Computed values

According to optB88-vdW, tetragonal ordered Zr0.2Ti0.8N (I4/m) has an energy of formation of -2.15 eV/atom.

According to PET-OMat-S (machine-learned potential), orthorhombic ruthenium palladium cobalt silicide RuPd2Co3Si3 (Amm2) has a volume of 12.5 Å³/atom.

According to PBEsol, monoclinic hafnium molybdenum titanium oxide Hf2MoTiO8 (Pm) (remark: not the ground state) has a volume of 10.8 Å³/atom.

At the HSE03 level, a 2D slab of hafnium platinum sulfide HfPtS4 (biaxially strained in plane by +0.5%) shows a calculated band gap of 1.48 eV.

At the SevenNet-0 (machine-learned potential) level, rhombohedral niobium manganese cobalt antimonide Nb2MnCoSb2 (R3m) shows an elastic constant C44 of 46.84 GPa, a Poisson's ratio (Hill average) of 0.399, a longitudinal speed of sound in a polycrystal of 4.826 km/s, a transverse speed of sound in a polycrystal of 1.977 km/s and an elastic Debye temperature of 254.7 K.

At the PBE level, trigonal ordered In0.5Al0.5Sb (P3m1) (+1.2% biaxial strain parallel to (0001)) shows a lowest optical phonon at the zone centre (negative if imaginary) of 37.05 cm⁻¹.

According to LDA, cubic rubidium aluminate (Fd-3m) (constrained to the CsAlO2 lattice) has a shear modulus (Hill average) of 40.21 GPa, a Young's modulus (Hill average) of 105.1 GPa, an elastic constant C11 of 110.8 GPa, an elastic constant C12 of 80.79 GPa and an elastic constant C44 of 75.80 GPa.

At the r²SCAN level, rock-salt niobium monocarbide (remark: without LO-TO splitting) shows a top optical phonon of 511 cm-1. As measured, NbC (Fm-3m) has a zone-centre TO phonon of 17 THz, or 567 cm⁻¹ (zone-centre optical mode, TO and LO not distinguished).

According to GW (G0W0@PBE), orthorhombic InAl5Sb2As4 (Pmm2) has a calculated band gap of 1.26 eV.

According to r2SCAN+D3(BJ), monoclinic In2Al5PAs6 (Cm) (strained +1.8% in shear between [100] and [010]) has a calculated band gap of 1.60 eV.

At the TPSS level, hexagonal vanadium molybdenum arsenide VMoAs2 (P-6m2) shows a density of states within about 0.2 eV of the Fermi level of 0.998 states/eV per atom.

According to HSE06, monoclinic H4MnO2BrCl (Cm) (+1.5% [010] uniaxial strain) has a largest spin moment on one atom of 4.599 μB.

According to PBEsol, orthorhombic LiBSeTe (Pmm2) (constrained to the LiBSTe lattice) has a density of states within about 0.2 eV of the Fermi level of 0.167 states/eV per atom and a mean Fermi velocity of 9.658 10⁵ m/s.

According to PET-OMAD-S (machine-learned potential), cubic Ga4P3N (P-43m) has an energy of formation of -0.32 eV/atom.

At the r²SCAN level, trigonal barium strontium hafnium oxide BaSr2Hf3O9 (P-3m1) shows a volume of 14.0 Å³/atom.

At the SevenNet-0 (machine-learned potential) level, triclinic ordered K0.5Na0.5GaO2 (P1) shows a volume of 11.8 Å³/atom.